Calculations on the 119Sn Mössbauer spectrum of Ca₅Sn₂Bi₆ (Pbam) with r2SCAN+rVV10 yield a Sn isomer shift relative to CaSnO₃ or SnO₂ of 2.09 mm/s, a Sn Mössbauer ΔEQ of 0.14 mm/s, a principal EFG component Vzz at the Sn site of -1.64 ×10²¹ V/m² and an electric field gradient asymmetry η at the tin nucleus of 0.43.
Calculations on terbium niobate (C2/c) with r²SCAN yield a 5d-projected electron count per Tb site in the occupied bands of 1.1, a centroid of the occupied Tb 5d PDOS (E_VBM = 0) of -2.88 eV, a 4d-projected electron count per Nb site in the occupied bands of 2.6, a centroid of the occupied Nb 4d PDOS (E_VBM = 0) of -3.40 eV, a 2p-projected electron count per O site in the occupied bands of 4.8 and a centroid of the occupied O 2p PDOS (E_VBM = 0) of -2.10 eV.
With r²SCAN, we obtain for Sc₂Ga₂Al (Fdd2) an interband imaginary permittivity ε″ at 3 eV of 12 and an interband imaginary permittivity ε″ at 5 eV of 12.
With r2SCAN+rVV10, we obtain for UI₂Br₄ (P1̄) an E_above_hull of 99 meV/atom, a cohesive energy per atom of 3.17 eV/atom, a calculated density of 5.19 g/cm³ and a formation energy per atom including spin-orbit coupling of -1.089 eV/atom.
Calculations on Ti5Co6In (Cmmm) with r²SCAN yield a volume scaling exponent of the magnetic moment of 1.90 and a bulk modulus −V(∂P/∂V) of 160 GPa.
Calculations on LiPbCeBr₆ (P3̄1c) with r2SCAN+U yield a magnetization of 0.039 T.
With r²SCAN, we obtain for Sr₃Au₄In₇ (C2/m) a 5d-projected electron count per Au site in the occupied bands of 9.7, an occupied Au 5d band centre relative to EF of -4.91 eV, a 5s-projected electron count per In site in the occupied bands of 1.3, an occupied In 5s band centre relative to EF of -5.50 eV, a 5p-projected electron count per In site in the occupied bands of 2.4 and an occupied In 5p band centre relative to EF of -2.89 eV.
Calculations on Mg₆Ir₅Zn (Cmmm) with r²SCAN yield an interband imaginary permittivity ε″ at 3 eV of 7.7 and an interband imaginary permittivity ε″ at 5 eV of 5.8.